{"formula": "bare Si(001)-2×1", "case": "band of the Si-O stretch of OH bonded to Si (mixed with the motion of the slab's own bonds; bend of OH bonded to Si; the higher in wavenumber of 2 such; one mode per cell) at the reacting site after the step H2O(g) → OH* + H* (at the two atoms of one dimer (bare Si and bare Si)), 2.4 nm² supercell", "xc": "PBEsol", "remark": "not checked against measurements; the product may have lower forms; rough, from few k-points", "IR intensity per cell summed over both in-plane directions [km/mol]": 110}